DFT results

With DFT (PBEsol), we obtain for the (100) surface plane of Ga5As4Sb (Imm2, no. 44) (4.1 Å thin film) a nearest-neighbor distance averaged over all atoms of 2.435 angstrom, a slab thickness between the outermost nuclei of 3.175 angstrom and a shortest interatomic distance d_min of 2.411 angstrom. Calculations on the (11-20) surface plane of Ca2Cl3Br (P-6m2, no. 187) (7.1 Å thin film) with DFT (PBEsol) yield a nearest-neighbor distance averaged over all atoms of 2.636 angstrom, a slab thickness between the outermost nuclei of 6.113 angstrom and a shortest interatomic distance d_min of 2.541 angstrom. Calculations on the (11-20) surface plane of PtAg3Cu4 (R3m, no. 160) (5.4 Å thin film) with DFT (PBEsol) yield a nearest-neighbor distance averaged over all atoms of 2.532 angstrom, a slab thickness between the outermost nuclei of 4.397 angstrom and a shortest interatomic distance d_min of 2.394 angstrom. Calculations on the (100) surface plane of TiTaGe2Si2 (C2, no. 5) (8.5 Å thin film) with DFT (PBEsol) yield a nearest-neighbor distance averaged over all atoms of 2.562 angstrom, a slab thickness between the outermost nuclei of 6.791 angstrom and a shortest interatomic distance d_min of 2.539 angstrom. Calculations on the (11-20) surface plane of InGa2As3 (P3m1, no. 156) (8.2 Å thin film) with DFT (PBEsol) yield a nearest-neighbor distance averaged over all atoms of 2.479 angstrom, a slab thickness between the outermost nuclei of 7.077 angstrom and a shortest interatomic distance d_min of 2.440 angstrom. Calculations on the (0001) surface plane of MnCo2 (P-3m1, no. 164) (11.9 Å thin film) with DFT (PBEsol) (remark: doubtful) yield a nearest-neighbor distance averaged over all atoms of 2.371 angstrom, a slab thickness between the outermost nuclei of 9.739 angstrom and a shortest interatomic distance d_min of 2.355 angstrom. Calculations on a (001) surface slab of CaMoO4 (roughly 8 Å in thickness, outermost O sites occupied by S) with DFT (PBEsol) yield a nearest-neighbor distance averaged over all atoms of 1.966 angstrom, a distance between the outermost atomic planes of 8.804 angstrom and a distance from a substituted site to the nearest host atom in the film of 2.167 angstrom. With DFT (PBEsol), we obtain for the (110) surface of MnFeAl2 (P4/mmm) (6.1 Å film) a nearest-neighbor distance averaged over all atoms of 2.472 angstrom, a slab thickness between the outermost nuclei of 4.344 angstrom and a shortest interatomic distance d_min of 2.431 angstrom. Calculations on the (001) surface of TiPdSi2 (P21/m) (13.7 Å film) with DFT (PBEsol) yield a nearest-neighbor distance averaged over all atoms of 2.424 angstrom, a slab thickness between the outermost nuclei of 12.75 angstrom and a shortest interatomic distance d_min of 2.326 angstrom. Calculations on the (10-10) surface plane of In6PSb5 (P-3m1, no. 164) (7.3 Å thin film) with DFT (PBE) yield a nearest-neighbor distance averaged over all atoms of 2.877 angstrom, a slab thickness between the outermost nuclei of 7.752 angstrom and a shortest interatomic distance d_min of 2.613 angstrom. Calculations on the (110) surface of Cs2SnBr2I4 (Imm2) (19.8 Å film) with DFT (PBEsol) yield a nearest-neighbor distance averaged over all atoms of 3.005 angstrom, a slab thickness between the outermost nuclei of 16.62 angstrom and a shortest interatomic distance d_min of 2.626 angstrom. With DFT (PBEsol), we obtain for the (010) surface plane of Pt2GeSi (P2_1/m, no. 11) (3.6 Å thin film) a nearest-neighbor distance averaged over all atoms of 2.436 angstrom, a slab thickness between the outermost nuclei of 2.985 angstrom and a shortest interatomic distance d_min of 2.402 angstrom. Calculations on the (100) surface of HfZrN (Pmn21) (8.1 Å film) with DFT (PBEsol) yield a nearest-neighbor distance averaged over all atoms of 2.148 angstrom, a slab thickness between the outermost nuclei of 6.317 angstrom and a shortest interatomic distance d_min of 2.055 angstrom. With DFT (r2SCAN), we obtain for the (100) surface plane of Ga5As2Sb3 (Imm2, no. 44) (6.3 Å thin film) a nearest-neighbor distance averaged over all atoms of 2.527 angstrom, a slab thickness between the outermost nuclei of 4.941 angstrom and a shortest interatomic distance d_min of 2.431 angstrom. Calculations on the (001) surface plane of SrSi2 (P4_132, no. 213) (8.1 Å thin film) with DFT (r2SCAN) yield a nearest-neighbor distance averaged over all atoms of 2.597 angstrom, a slab thickness between the outermost nuclei of 6.893 angstrom and a shortest interatomic distance d_min of 2.310 angstrom. Calculations on a two-dimensional crystal of CdI2-type HfS2 (4-layer slab) with r2SCAN+D3(BJ) yield a nearest-neighbor distance averaged over all atoms of 2.535 angstrom, a distance between the outermost atomic planes of 20.55 angstrom and a mean layer spacing of 5.894 angstrom. Calculations on the (001) surface plane of MgGeO3 (C2/m, no. 12) (12.5 Å thin film) with DFT (PBEsol) yield a nearest-neighbor distance averaged over all atoms of 1.877 angstrom, a slab thickness between the outermost nuclei of 10.47 angstrom and a shortest interatomic distance d_min of 1.743 angstrom. With r2SCAN+D3(BJ), we obtain for a sheet of Zr3TiSe8 (Pmm2) (2 layers) a nearest-neighbor distance averaged over all atoms of 2.561 angstrom, a distance between the outermost atomic planes of 14.06 angstrom and a mean layer spacing of 7.978 angstrom. With PBE+D3(BJ), we obtain for a two-dimensional crystal of TaWS4 (Cm, no. 8) (1 layer thick) a nearest-neighbor distance averaged over all atoms of 2.427 angstrom, a distance between the outermost atomic planes of 3.145 angstrom, a cell parameter a of 3.245 angstrom and a b-axis lattice constant of 5.631 angstrom. With PBE+D3(BJ), we obtain for a two-dimensional crystal of beta-GaSe (P6_3/mmc, no. 194) (3-layer slab) a nearest-neighbor distance averaged over all atoms of 2.461 angstrom, a distance between the outermost atomic planes of 20.77 angstrom and a mean layer spacing of 7.979 angstrom. Calculations on the (110) surface of Zr2CN (P4/mmm) (9.2 Å film) with DFT (PBEsol) yield a nearest-neighbor distance averaged over all atoms of 2.225 angstrom, a slab thickness between the outermost nuclei of 7.003 angstrom and a shortest interatomic distance d_min of 2.123 angstrom. Calculations on the (100) surface plane of Rh3Te2 (Cmcm, no. 63) (3.7 Å thin film) with DFT (PBEsol) yield a nearest-neighbor distance averaged over all atoms of 2.514 angstrom, a slab thickness between the outermost nuclei of 3.360 angstrom and a shortest interatomic distance d_min of 2.504 angstrom. With DFT (PBEsol), we obtain for the (001) surface plane of RuNiGe2 (P2_1/m, no. 11) (18.9 Å thin film) a nearest-neighbor distance averaged over all atoms of 2.380 angstrom, a slab thickness between the outermost nuclei of 17.95 angstrom and a shortest interatomic distance d_min of 2.325 angstrom. Calculations on the (110) surface of Ni2GeSi (Pmm2) (6.9 Å film) with DFT (PBE) yield a nearest-neighbor distance averaged over all atoms of 2.357 angstrom, a slab thickness between the outermost nuclei of 4.832 angstrom and a shortest interatomic distance d_min of 2.304 angstrom.